Calculated properties

- amorphous indium-gallium oxide (1:2 In:Ga), O atom (bonded to 3 Ga at 1.86 to 1.93 Å), no defects, quench #2: r2SCAN with semicore states (remark: such values missed their lab check; a learned potential made the glass) quadrupole coupling C_Q of ¹⁷O 5.48 MHz
- amorphous InGaZnO4 cooled from the melt at 270 K/ps, O atom (bonded to 1 In, 1 Ga and 1 Zn at 1.88 to 2.13 Å), no defects, quench #8: HSE06 on r2SCAN geometries (remark: such values missed their lab check; a learned potential made the glass) quadrupole coupling C_Q of ¹⁷O 4.66 MHz
- amorphous Ga2O3, O atom (bonded to 3 Ga; 3.44 Å from the defect) at an O vacancy holding one H (charge +1; as H on metal; the missing O was bonded to 3 Ga; nearest metals Ga at 1.7 Å, Ga at 1.8 Å, Ga at 2.4 Å, Ga at 3.0 Å and Ga at 3.1 Å): HSE06 on r2SCAN geometries (remark: such values missed their lab check; a learned potential made the glass; includes a lasting rearrangement of the glass) quadrupole coupling C_Q of ¹⁷O 3.74 MHz
- amorphous In-Ga-Zn-O (In:Ga:Zn = 3:1:2), O atom (bonded to 3 In and 1 Zn at 1.96 to 2.18 Å), no defects, quench #6: DFT (r2SCAN) (remark: such values missed their lab check; a learned potential made the glass) quadrupole coupling C_Q of ¹⁷O -0.93 MHz, field-gradient asymmetry η 0.27
- amorphous In-Ga-Zn-O (In:Ga:Zn = 10:1:1), O atom (bonded to 4 In; to 3 In without the defect; 3.55 Å from the defect) at an O vacancy holding one H (charge +1; as H on metal; the missing O was bonded to 3 In; nearest metals In at 2.1 Å, In at 2.3 Å, In at 2.4 Å, In at 2.9 Å and Zn at 3.2 Å): LAK on r2SCAN geometries (remark: such values missed their lab check; a learned potential made the glass) quadrupole coupling C_Q of ¹⁷O 3.15 MHz
- amorphous indium-gallium oxide (3:1 In:Ga), O atom (bonded to 2 In and 1 Ga; 3.47 Å from the defect) at an O vacancy (charge +2; the missing O was bonded to 2 In and 1 Ga; nearest metals In at 2.5 Å, In at 2.6 Å, Ga at 2.9 Å, Ga at 3.1 Å and In at 3.5 Å): HSE06 on r2SCAN geometries (remark: such values missed their lab check; a learned potential made the glass) quadrupole coupling C_Q of ¹⁷O 5.72 MHz
- amorphous In-Ga-Zn oxide (In:Ga:Zn = 1:3:2), O atom (bonded to 3 Ga; 2.70 Å from the defect) at interstitial H (charge +1; as a hydroxyl; nearest metals Ga at 2.5 Å, Zn at 2.7 Å, In at 2.8 Å, Ga at 3.4 Å and Ga at 3.4 Å): LAK on r2SCAN geometries (remark: such values missed their lab check; a learned potential made the glass) quadrupole coupling C_Q of ¹⁷O 5.77 MHz
- amorphous In-Zn oxide (In:Zn = 1:1), O atom (bonded to 2 In and 2 Zn; 3.83 Å from the defect) at interstitial H (charge +1; as a hydroxyl; nearest metals In at 2.6 Å, Zn at 2.6 Å, In at 2.7 Å, In at 2.9 Å and In at 3.0 Å): DFT (r2SCAN) (remark: such values missed their lab check; a learned potential made the glass; includes a lasting rearrangement of the glass) quadrupole coupling C_Q of ¹⁷O -2.55 MHz, field-gradient asymmetry η 0.64